Calculated properties

α-cristobalite SiO2(101) with 4.9 single silanols per nm², reaction O-Si(NCO)3* + H2O → O-Si(NCO)2(OH)* + HNCO (co-reactant's ligand exchange; following O-H* + Si(NCO)4 → O-Si(NCO)3* + HNCO; the grafted Si is bonded to one O of the surface), 1.63 nm² cell by rev-vdW-DF2//r2SCAN+rVV10 (remark: r2SCAN+rVV10 missed its lab check on barriers) -> E_act (adsorbed reactants → TS) 0.98 eV, energy of the transition state with respect to the infinitely separated reactants 0.27 eV, reverse barrier from the adsorbed products 1.00 eV
Si(111)(2×2) surface reconstructed with adatoms and rest atoms, no adsorbates, etch step NF3(g) → F (on 1 Si) + NF2 (on 1 Si) (NF3 breaking its N-F bond), surface unit cell of 1.54 nm² by HSE06-D3(BJ)//r2SCAN+rVV10 (remark: not checked against measurements) -> E(TS) − E(adsorbed state) 0.53 eV, ETS relative to the separated reactants 0.37 eV, activation energy of the reverse reaction 5.33 eV, overall barrier (largest rise from any state to a later one) 0.53 eV
Ge(111), with one H on each top Ge atom, etch step (*Ge)Si(OH)3 + HF(g) → *GeH + SiF(OH)3(g) (HF breaking the last Si-Ge back bond), 1.25 nm² cell by HSE06-D3(BJ)//r2SCAN+rVV10 with a ωB97M-V cluster correction (remark: r2SCAN+rVV10 missed its lab check on barriers) -> E_act (adsorbed reactants → TS) 1.74 eV, ETS (relative to separated reactants) 1.26 eV, reverse barrier from the adsorbed products 2.63 eV
β-Si3N4(0001) with surface group densities of 6.0 nm⁻² for NH2 and 6.0 nm⁻² for NH, etch step (*N)2(*NH)Si(CH3) + H2O(g) → (*N)2(*NH)Si(OH) + CH4(g) (H2O replacing CH3), 1.50 nm² supercell by RPBE//r2SCAN+rVV10 (remark: r2SCAN+rVV10 missed its lab check on barriers; a lower path may exist; the saddle may be that of another motion) -> E_act (adsorbed reactants → TS) 2.51 eV, ETS (relative to separated reactants) 2.44 eV, reverse barrier from the adsorbed products 3.90 eV